Calculated properties

Within rev-vdW-DF2, CaZnSi3 (calcium zinc silicide) [I4mm, No. 107] is found to have a formation energy of -0.14 eV per atom.